DFT results

1. C_Si near the interface of SiO2 on polar 4H-SiC faces, structure model 3, 6.4 Å into the 4H-SiC from interface 2, the C face, (000-1), of 4H-SiC against SiO2, at a site bonded to 4 C: TASK (remark: one site in one model; shallow levels aren't counted) equilibrium defect charge for any Fermi-level position in the band gap of 4H-SiC 0.00 e